Simulation summary

compound  space group  system  method  maximum distance from Ni to its first-shell neighbors [Å]  strain perpendicular to the (010) plane [%]
Ni3Cu7  C2/m  +1% biaxial strain in the (010) plane  r²SCAN  2.544  -1.404